When ordered SnCd3Te0.5S0.5Se3 [Amm2] is calculated with PET-OMAD-S (machine-learned potential), the bulk modulus is 63 GPa.